Q: What does r2SCAN meta-GGA give for ordered TlSn0.5Ge0.5Cl3 (Pm)?
A: The mean distance between the thallium site and the 7 closest atoms is 3.359 Å.